Compound; System; Theory; Remark; Result
β-Si3N4(0001) slab capped with 6.0 NH2/nm² and 6.0 NH/nm²; etch step (*N)2(*NH)Si(OH) + HCOOH(g) → (*N)(*NH)Si(OCHO)(OH) + *NH (HCOOH breaking the Si-N back bond (to *N)), 1.50 nm² cell; r2SCAN+rVV10; -; "new Si-O bond length in the product 1.73 Å; new N-H bond length in the product 1.01 Å"
SiO2 (amorphous, OH surface density 4.1/nm²); etch step (*O)3Si(OH) + HCOOH(g) → (*O)2Si(OCHO)(OH) + *OH (HCOOH breaking the Si-O back bond), at the Si that starts bonded to O at 1.59, O at 1.62, O at 1.64 and O at 1.65 Å, whose 1.62 Å bond breaks, 1.45 nm² cell; r2SCAN+rVV10; "one patch of a glass that a learned potential made; one site of one small amorphous model; the surface is metastable, as it has a lower form"; "new Si-O bond length in the product 1.66 Å; new O-H bond length in the product 0.96 Å"